HSE06 on r²SCAN geometries run on amorphous InGaZnO4 quenched at 3 K/ps, In atom (neighbours O at 2.08, 2.10, 2.13, 2.23 and 2.25 Å; nearest metal Ga at 3.21 Å; 2.32 Å from the defect) at an O vacancy (charge +1; the missing O was bonded to 3 In; nearest metals In at 1.8 Å, In at 2.3 Å, In at 2.4 Å, Ga at 2.9 Å and Ga at 3.5 Å) (remark: not checked against measurements; a learned potential made the glass; it may ionize in a larger cell; this method's Ga and In couplings were 30 to 70% too small in two measured radicals; the isotropic part lacks core polarization; this form is never the stable one in HSE06) finished: ¹¹⁵In Fermi contact hyperfine coupling = 334 MHz, smallest-magnitude principal value of the ¹¹⁵In hyperfine tensor = 322 MHz, ¹¹⁵In hyperfine coupling tensor principal component (intermediate in magnitude) = 325 MHz, largest-magnitude principal value of the ¹¹⁵In hyperfine tensor = 355 MHz